Simulation summary

gaseous ZnMe(CF3), name: methyl(trifluoromethyl)zinc / binary-encounter-Bethe (BEB) theory on Hartree-Fock orbitals with an ωB97M-V threshold (remark: not checked against measurements) / maximum total electron-impact ionization cross section 9.62 Å² / electron energy at the peak of the ionisation cross section 104 eV
non-crystalline In-Ga oxide of metal composition In:Ga = 1:1, O atom (bonded to 3 In and 1 Ga; 3.61 Å from the defect) at interstitial H (charge +1; as a hydroxyl; nearest metals Ga at 2.4 Å, In at 2.6 Å, In at 2.6 Å, In at 2.9 Å and In at 3.2 Å) / LAK on r²SCAN geometries (remark: such values missed their lab check; a learned potential made the glass) / oxygen-17 quadrupolar coupling C_Q 1.49 MHz
Si, nitrogen–platinum defect pair (N_Si–Pt_Si), +1 charge state, C_3v configuration / RPBE at r²SCAN's lattice / average N–Si bond length (3 bonds of the defect N, 64-site supercell) 1.926 angstrom
H_i in a-In-Ga-Zn-O (In:Ga:Zn = 5:1:6), independent structural model 7 with 162 atoms / HSE06 hybrid DFT (remark: a learned potential made the glass; not checked against measurements; the RPA puts such levels lower in energy) / (+1/-1) CTL below the CBM (minimum-energy site for each charge, hydridic H only at -1) -1.05 eV / (+1/-1) charge transition level below the conduction band minimum, between the most stable site of each charge state -0.57 eV
amorphous In-Ga-Zn oxide (In:Ga:Zn = 4:1:1), O atom (bonded to 4 In; 2.65 Å from the defect) at an O vacancy holding one H (charge -1; as H on metal; the missing O was bonded to 4 In; nearest metals Ga at 1.7 Å, In at 1.7 Å, In at 1.8 Å, In at 3.2 Å and Zn at 3.6 Å) / r2SCAN meta-GGA (remark: not checked against measurements; a learned potential made the glass; it may ionize in a larger cell; metals trap two of the electrons, and in HSE06 such forms are almost never as stable as charge +1; without the cell's charged background, about 0.2 eV higher per unit of positive charge; with the core hole its sign may differ) / initial-state O 1s binding energy relative to the average for oxygen in the defect-free film -0.05 eV / O 1s BE shift (initial state only, same atom, defective minus pristine) 0.12 eV
CHC(a) → C2(a) + H(a) on the (110) face of CsCl-prototype RuSi terminated by both Ru and Si / rev-vdW-DF2 (remark: the surface itself rearranges) / d(C–H) at the transition state for the bond being cleaved 1.50 angstrom / TS imaginary mode frequency with a frozen slab (absolute value) 878 cm^-1 / q_Bader(ads) at the TS -1.82 e / zero-point energy contribution to the forward activation barrier -0.13 eV
bare ruthenium(0001), reaction HfCp(NMe2)3 → C11H22HfN3* + H* (by C-H scission; HfCp(NMe2)3 = (cyclopentadienyl)tris(dimethylamido)hafnium) at a full inhibitor layer of methanethiol (bound by MeSH → CH3S* + ½ H2; 6.3 per nm²), supercell area 1.57 nm², p_gas = 10 Pa / transition-state theory on rev-vdW-DF2//r²SCAN+rVV10 (remark: not checked against measurements; an unconfirmed saddle; the inhibitors move aside, over an unknown barrier; with estimated vibrations) / Arrhenius activation energy for reaction from the adsorbed state (250 °C) 1.66 eV / log k (base 10, k in s⁻¹) for the surface reaction from the adsorbed state at 250 °C -7.6 / log10 of the reaction probability at 250 °C -22.5
Al(C2H5)F* dissociation to Al(C2H5)* + F* on the IrAl(110) surface exposing both Al and Ir / optB88-vdW//rev-vdW-DF2 (remark: this method puts whole depositions too far uphill) / reaction energy relative to isolated adsorbed species, without coadsorbate interactions 0.85 eV
TiSi2 [Fddd, #70], interstitial bromine atom (Br_i), energetically most favorable site, Br dislodges Si and takes its place, 5 Ti and 10 Si around Br, host Si moved off regular sites, for HBr decomposing to dissolved Br and free H2 / PBEsol on rescaled r²SCAN geometries (remark: not checked against measurements) / solution energy E_sol excluding zero-point energy 4.39 eV / solution energy including r2SCAN zero-point energy 4.39 eV
the transition state of the gas-phase ligand exchange Al(C2H5)3 + SiH2Cl2 → Al(C2H5)2Cl + SiH2ClCH2CH3, singlet path / ωB97X-D3(BJ) / length of the forming Si–C bond 2.13 angstrom / Si–C Mayer bond order (forming bond) 0.64
W at the coincidence-lattice interface of Ru(0001) on Ti(0001), area per solute 1.01 nm², surface cell ratio 16:13, relative rotation 13.9°, residual Ti strain 2.2% / 2.2% / RPBE (remark: the same calculation in r2SCAN missed its lab check; an idealized interface, with no sites tried inside the Ti; the conductor would break within itself first) / solute-induced change in the work of separation per solute atom in the Rice-Wang model, solute on the Ti side after fracture (negative = embrittling) 2.65 eV
extra Rh atom in fluorosilicate glass (SiOF) with 7% F, q = +3, ensemble mean over amorphous models, lowest-energy site in each / r2SCAN meta-GGA (remark: this method missed its lab check; the glass is a bond-switching model) / nearest-neighbor distance of Rh 2.02 angstrom
alpha-quartz SiO2 [P3221], B on Si's site next to a vacancy of O, net spin 1 μB at charge 0 and 0 μB at charge -1 / HISS + one-dimensional multiphonon theory with HSE06 coupling (remark: the pair isn't bound at some charges; one vibration describes it poorly; other routes probably dominate; such values missed their lab check badly, and real capture can be far faster) / hole capture cross section by direct multiphonon emission at 300 K for the defect in charge state -1 1.8e-24 cm²
Hf0.5Zr0.5O2 in the antipolar Pbca structure, dual-substituted on the cation sublattice with 12.5% La and 12.5% Nb, zero pressure, one Hf12Zr12La4Nb4O64 SQS / HSE06 on r²SCAN+rVV10 geometries (remark: not checked against measurements) / highest occupied level relative to that of the polar Pca2_1 phase, aligned at the anions 0.13 eV / conduction band minimum relative to that of the polar Pca21 phase (aligned at the anions) -0.23 eV
polar orthorhombic (Pca21) HfO2, (111) film at +3% biaxial strain, uniform polarization reversal with oxygen crossing the cation planes, through Pbcm / DFT (PBEsol) (remark: the same calculation in r2SCAN+rVV10 missed its lab check; real films switch at far lower fields) / Ec (intrinsic, max. path slope, forward) 18.2 MV/cm / intrinsic Ec from the steepest slope of the path (backward) 18.1 MV/cm
ZnS [F-43m, #216], coherent (111) twin boundary, rotation twin, with 2×10²⁰ mobile holes per cubic centimetre / r2SCAN meta-GGA / normal displacement across the fault (positive for expansion) 0.011 angstrom